Simulation summary

HSE06 gives monoclinic FeCN3H6S2 (C2/c, monoclinic) a theoretical smallest direct band-gap energy E_g,dir of 3.06 eV.
r²SCAN gives Mn2Rh3O8H (R-3m) a net magnetization μ₀M with unconstrained spin directions of 0.00 T.
r²SCAN gives cubic Ni2Be11 (I-43m, cubic) a magnetic moment of 0.00 Bohr magnetons per atom.
r²SCAN gives orthorhombic InGaS3 (Cmc21, orthorhombic) (gap: G0W0, wavelength: 589, thickness: 500) a theoretical Kane energy parameter of the lowest vertical band-to-band transition of 2.79 eV.
r2SCAN+U predicts that triclinic Mg3V4(PO4)6 (P-1, triclinic) has a largest local moment of 1.51 Bohr magnetons, a μ_0M of 0.00 T and an energetic preference for ferromagnetism over the lowest-lying alternative ordering of -10 meV per magnetic atom.
PBEsol+Gutzwiller gives MnP-type FeP (Pnma) (bands: pbesol) a mass enhancement in the Gutzwiller approximation of 1.20, a T-linear electronic heat capacity coefficient per formula unit within the Gutzwiller approximation (GA) of 6.7 mJ/(mol K²) and a √⟨m_z²⟩ on the most magnetic site (DFT+Gutzwiller) of 1.58 Bohr magnetons.
r2SCAN+rVV10 predicts that the (105) surface of Zn11Sn3Ge4Sb2Te10 (I-4m2) has a γ_surf of 0.67 J/m2.
r2SCAN+U gives hexagonal CuMnSc2O5 (P-6m2, hexagonal) a calculated density of 4.45 g/cm3.
r2SCAN+U gives monoclinic CaCu3HfTc3O12 (P21/m, monoclinic) a volume per atom of 10.8 Å3/atom.
r2SCAN+rVV10 predicts that orthorhombic Sr5Bi6NiO12Br6 (Amm2, orthorhombic) has a calculated density of 6.62 g/cm3, an energy relative to the most stable decomposition products of 31 meV atom⁻¹ and a cohesive energy per atom of 4.43 eV per atom.
r2SCAN+rVV10 predicts that monoclinic CBi (P21/c, monoclinic) has a calculated density of 8.38 g/cm3, an energy relative to the most stable decomposition products of 31 meV atom⁻¹, a cohesive energy per atom of 5.10 eV per atom and a DOS at the Fermi level of 0.08 per eV per atom.
r2SCAN+rVV10 gives rhombohedral BiScTe3 (R3m, rhombohedral) a calculated density of 6.46 g/cm3, an energy relative to the most stable decomposition products of 26 meV atom⁻¹ and a cohesive energy per atom of 3.68 eV per atom.
r²SCAN predicts that orthorhombic Cr8B (Pmmn, orthorhombic) has a calculated density of 6.65 g/cm3, an energy relative to the most stable decomposition products of 10 meV atom⁻¹, a cohesive energy per atom of 3.87 eV per atom and a DOS at the Fermi level of 0.23 per eV per atom.
r²SCAN gives the (101) surface of Zr6MnRu3Al2O2 (Imm2) a γ_surf of 1.90 J/m2.
r2SCAN+U predicts that monoclinic Fe2WO6 (Cc, monoclinic) has a bulk modulus of 114 GPa.
HSE06, with r2SCAN's spin-orbit correction predicts that tetragonal CuMg2InTe4 (I-42m, tetragonal) (light: 638, lifetime: 1, gap: HSE06, bands: semilocal) has a theoretical cell absorber E_g of 1.58 eV.